Calculations on TlI (Cmcm) with rev-vdW-DF2 yield a calculated minimum vertical gap of the isolated monolayer minus its band gap of 0.00 eV, an isolated-layer ionization energy IE (work function if metallic) of 5.37 eV, a vacuum-level shift from one side of a freestanding layer to the other of 0.00 eV, a calculated bulk-to-monolayer band-gap widening of 0.69 eV and a net magnetic moment per unit area of a freestanding monolayer of 0 μB per nm².
Calculations on zinc phosphorus triselenide (R-3) with r2SCAN+rVV10 yield a calculated minimum vertical gap of the isolated monolayer minus its band gap of 0.21 eV, an isolated-layer ionization energy IE (work function if metallic) of 5.80 eV, a vacuum-level shift from one side of a freestanding layer to the other of 0.00 eV, a calculated bulk-to-monolayer band-gap widening of 0.21 eV and a net magnetic moment per unit area of a freestanding monolayer of 0 μB per nm².
With rev-vdW-DF2, we obtain for MgNH (P4/nmm) a calculated minimum vertical gap of the isolated monolayer minus its band gap of 0.00 eV, an isolated-layer ionization energy IE (work function if metallic) of 4.63 eV, a vacuum-level shift from one side of a freestanding layer to the other of 0.00 eV, a calculated bulk-to-monolayer band-gap widening of 0.49 eV and a net magnetic moment per unit area of a freestanding monolayer of 0 μB per nm².
With r2SCAN+D4, we obtain for ZnSb2O3Cl2 (Pnma) a calculated minimum vertical gap of the isolated monolayer minus its band gap of 0.03 eV, an isolated-layer ionization energy IE (work function if metallic) of 8.24 eV, a vacuum-level shift from one side of a freestanding layer to the other of 0.00 eV, a calculated bulk-to-monolayer band-gap widening of -0.41 eV and a net magnetic moment per unit area of a freestanding monolayer of 0 μB per nm².
With r2SCAN+D4, we obtain for Ge2Cl (P-3m1) a calculated minimum vertical gap of the isolated monolayer minus its band gap of 0.00 eV, an isolated-layer ionization energy IE (work function if metallic) of 6.15 eV, a vacuum-level shift from one side of a freestanding layer to the other of 0.00 eV, a calculated bulk-to-monolayer band-gap widening of 0.02 eV and a net magnetic moment per unit area of a freestanding monolayer of 0 μB per nm².
Calculations on VNbO5 (Cmcm) with r2SCAN+rVV10 yield a calculated minimum vertical gap of the isolated monolayer minus its band gap of 0.26 eV, an isolated-layer ionization energy IE (work function if metallic) of 8.82 eV, a vacuum-level shift from one side of a freestanding layer to the other of 0.00 eV, a calculated bulk-to-monolayer band-gap widening of 0.06 eV and a net magnetic moment per unit area of a freestanding monolayer of 0 μB per nm².
With r2SCAN+D4, we obtain for HfNI (P21/m) (orbitals: Hf I N) a calculated minimum vertical gap of the isolated monolayer minus its band gap of 0.18 eV, an isolated-layer ionization energy IE (work function if metallic) of 6.01 eV, a vacuum-level shift from one side of a freestanding layer to the other of 0.00 eV, a calculated bulk-to-monolayer band-gap widening of 0.08 eV and a net magnetic moment per unit area of a freestanding monolayer of 0 μB per nm².